First-principles data

Calculations on MgCoO3 (Pnma, orthorhombic) with r2SCAN+U shifted to the HSE06 gap yield a refractive index for 589 nm light polarised parallel to the a-axis of 3.92, a nb(589 nm) of 4.33 and a RI at 589 nm (along c) of 4.47.
With r2SCAN+rVV10 shifted to the HSE06 gap, we obtain for Cs2TlP (Imm2) a refractive index for 589 nm light polarised parallel to the a-axis of 2.83, a nb(589 nm) of 1.89 and a RI at 589 nm (along c) of 3.15.
Calculations on LaBiO4 (P2_1/c, monoclinic) with r2SCAN shifted to the HSE06 gap yield a nb(589 nm) of 2.37, a refractive index at 589 nm in a direction 35° from the a axis of 2.37 and a refractive index at 589 nm at 44° to the c axis of 2.46.
With r2SCAN shifted to the HSE06 gap, we obtain for La12SnGe4S28 (P1, triclinic) a refractive index at 589 nm in a direction 8° from the a axis of 2.68, a n(589 nm) nearly ⊥ ab of 2.69 and a refractive index at 589 nm for light polarized at 3° to b of 2.70.
With r2SCAN+U shifted to the HSE06 gap, we obtain for Ce2NCl2F (Ibam, orthorhombic) a refractive index for 589 nm light polarised parallel to the a-axis of 2.01, a nb(589 nm) of 2.02 and a RI at 589 nm (along c) of 2.08.
With r2SCAN shifted to the HSE06 gap, we obtain for Bi4(BO3)4(O2) (P-1, triclinic) a refractive index at 589 nm for light polarized at 32° to b of 2.00, a 589 nm index of refraction with vibration direction approximately normal to (100) of 2.16 and a refractive index at 589 nm at 14° to the c axis of 2.26.
With r2SCAN+U shifted to the HSE06 gap, we obtain for Ca2CrO4 (Pna2_1, orthorhombic) a refractive index for 589 nm light polarised parallel to the a-axis of 2.00, a nb(589 nm) of 2.02 and a RI at 589 nm (along c) of 1.99.
With r2SCAN+rVV10 shifted to the HSE06 gap, we obtain for C10H15Br2N3Zn (P-1, triclinic) a refractive index at 589 nm at 36° to the c axis of 1.66, a refractive index at 589 nm in a direction 17° from the a axis of 1.80 and a refractive index at 589 nm at 55° to the c axis of 1.89.
Calculations on KNaCa2Cl6 (R3, rhombohedral) with r2SCAN+rVV10 shifted to the HSE06 gap yield an ordinary refractive index at 589 nm of 1.64 and a RI at 589 nm (along c) of 1.63.
With r2SCAN+rVV10 shifted to the HSE06 gap, we obtain for C11H12Cl2N2S2 (Fdd2, orthorhombic) a refractive index for 589 nm light polarised parallel to the a-axis of 1.91, a nb(589 nm) of 2.18 and a RI at 589 nm (along c) of 1.73.
With r2SCAN shifted to the HSE06 gap, we obtain for KTlOsF6 (C2, monoclinic) a refractive index at 589 nm in a direction 30° from the a axis of 1.60, a refractive index at 589 nm at 28° to the c axis of 1.60 and a nb(589 nm) of 1.62.
With r2SCAN shifted to the HSE06 gap, we obtain for Tl6CdF8 (R-3, rhombohedral) an ordinary refractive index at 589 nm of 1.99 and a RI at 589 nm (along c) of 2.10.
With r2SCAN+rVV10 shifted to the HSE06 gap, we obtain for BaPb2S3 (Immm, orthorhombic) a refractive index for 589 nm light polarised parallel to the a-axis of 3.30, a nb(589 nm) of 3.84 and a RI at 589 nm (along c) of 3.26.
With r2SCAN+rVV10 shifted to the HSE06 gap, we obtain for C4H2ClN3O2 (Pna2_1, orthorhombic) a refractive index for 589 nm light polarised parallel to the a-axis of 2.04, a nb(589 nm) of 1.64 and a RI at 589 nm (along c) of 1.93.
With r2SCAN shifted to the HSE06 gap, we obtain for Bi4O7 (P-1, triclinic) a refractive index at 589 nm in a direction 36° from the a axis of 2.51, a refractive index at 589 nm for light polarized at 59° to b of 2.59 and a refractive index at 589 nm at 34° to the c axis of 2.63.
Calculations on MoB2O6 (C2, monoclinic) with r2SCAN shifted to the HSE06 gap yield a nb(589 nm) of 1.99, a refractive index at 589 nm at 12° to the c axis of 2.10 and a refractive index at 589 nm in a direction 11° from the a axis of 2.12.
Calculations on CsNaZrS3 (Cmcm, orthorhombic) with r2SCAN+rVV10 shifted to the HSE06 gap yield a refractive index for 589 nm light polarised parallel to the a-axis of 2.20, a nb(589 nm) of 2.23 and a RI at 589 nm (along c) of 2.38.
With r2SCAN+U shifted to the HSE06 gap, we obtain for Li2FeO2 (C2/m, monoclinic) a nb(589 nm) of 1.89, a refractive index at 589 nm at 25° to the c axis of 1.91 and a refractive index at 589 nm in a direction 29° from the a axis of 1.93.
Calculations on NaLiBa2Cl6 (P21/c) with r2SCAN+rVV10 shifted to the HSE06 gap yield a refractive index at 589 nm in a direction 3° from the a axis of 1.75, a n(589 nm) nearly ⊥ ab of 1.75 and a nb(589 nm) of 1.76.
When HfO2 (phase not stated) is measured, the refractive index is 1.95 (infrared). Calculations on HfO2 (Pbca, orthorhombic) with r2SCAN shifted to the HSE06 gap yield a refractive index for 589 nm light polarised parallel to the a-axis of 2.10, a nb(589 nm) of 2.06 and a RI at 589 nm (along c) of 2.13.
Calculations on Sr3CdPtO6 (R-3c) with r2SCAN shifted to the HSE06 gap yield an ordinary refractive index at 589 nm of 2.10 and a RI at 589 nm (along c) of 2.21.
In experiments on AuInTe2 (amorphous), the refractive index is 3.8 (film, at 650 nm). In experiments on AuInTe2 (chalcopyrite, I-42d), the refractive index is 3.3 (film, at 650 nm). Calculations on AuInTe2 (Pbcn, orthorhombic) with r2SCAN+rVV10 shifted to the HSE06 gap yield a refractive index for 589 nm light polarised parallel to the a-axis of 3.86, a nb(589 nm) of 3.85 and a RI at 589 nm (along c) of 3.78.
Calculations on RbLaSiS4 (Pnma) with r2SCAN+rVV10 shifted to the HSE06 gap yield a refractive index for 589 nm light polarised parallel to the a-axis of 2.20, a nb(589 nm) of 2.24 and a RI at 589 nm (along c) of 2.28.
Calculations on C14H14Cl2Sn (C2/c, monoclinic) with r2SCAN+rVV10 shifted to the HSE06 gap yield a nb(589 nm) of 1.83, a refractive index at 589 nm at 15° to the c axis of 1.92 and a refractive index at 589 nm in a direction 18° from the a axis of 2.06.